Formula  Symmetry  Method  Mean atomic volume [Å3/atom]
SrCa2Rh  Pnma  DFT (r2SCAN)  31.6